DFT results

Compound & Symmetry & Case & Theory & Remark & m$_h$* (harmonic average over directions) [m_0] \\
\hline
FeN3O3Br & P63mc & at 3 GPa & MGGAC & doubtful & 2.673 \\
cubic Kr & Fm$\bar{3}$m & - & rVV10 & doubtful & 1.620 \\